Calculated properties

crystal & symmetry & system & theory & remark & surface energy per unit area [J m-2] \\
\hline
As1 Sc1 Te1 & Pnma, #62 & (102) slab & r2SCAN+rVV10 & may be polar & 0.79 \\
Sr2Ag5Cd5 & Pmmm & (012) surface & r2SCAN meta-GGA & - & 0.76 \\
Be2 Pt1 Ta2 & P4/mbm, #127 & (201) slab & r2SCAN meta-GGA & - & 3.03 \\
TiW4 & C2/m & (201) surface & r2SCAN meta-GGA & - & 3.48 \\
Ca1 Ga2 Te4 & I422, #97 & (310) slab & r2SCAN+rVV10 & - & 0.45 \\
spinel MgAl$_{2}$S$_{4}$ & - & (310) slab & r2SCAN meta-GGA & - & 0.69 \\
B1 Cu2 Ga1 Se4 & I-4, #82 & (110) slab & r2SCAN meta-GGA & - & 0.37 \\
Co5 Fe1 Mn6 & Immm, #71 & (101) slab & r2SCAN meta-GGA & - & 2.42 \\
BeFe2O4 & Pnma & (310) surface & r2SCAN+U & - & 1.50 \\
Cs6 Pb1 Se4 & P6$_{3}$mc, #186 & (0001) slab & r2SCAN+rVV10 & - & 0.28 \\
In6 O13 Ti2 & R-3, #148 & (11-23) slab & r2SCAN meta-GGA & - & 0.84 \\
Zr4GaC2 & Cmcm & (023) surface & r2SCAN meta-GGA & - & 1.96 \\
HfTaAlC & P-6m2 & (0001) surface & r2SCAN meta-GGA & - & 2.10 \\
C1 Hf4 N1 & Imma, #74 & (101) slab & r2SCAN meta-GGA & - & 2.23 \\
As1 Ru1 Te1 & P2$_{1}$/c, #14 & (11-1) slab & r2SCAN meta-GGA & - & 1.20 \\
Hf1 N2 Zn1 & Pna2$_{1}$, #33 & (110) slab & r2SCAN meta-GGA & may be polar & 1.80 \\